Calculated properties

Formula	Space group	Case	Functional	Remark	Result
MgHf₂O₅	Cmcm	point defect v_Mg, Δμ at the growth limit of lowest defect ΔH_f	r²SCAN with HSE06 band edges	-	formation energy with Fermi level at valence band top (charge +3) 1.69 eV; formation energy with Fermi level at valence band top (charge +1) 2.87 eV; formation energy with Fermi level at valence band top (charge -1) 5.44 eV; formation energy with Fermi level at valence band top (charge -2) 7.69 eV
chalcopyrite CuGaSe₂	I-42d	point defect Si_Ga, Δμ at the growth limit of lowest defect ΔH_f	r²SCAN with HSE06 band edges	further charges may be stable	formation energy with Fermi level at valence band top (charge +1) -0.11 eV; formation energy with Fermi level at valence band top (charge 0) 1.23 eV; formation energy with Fermi level at valence band top (charge -1) 2.96 eV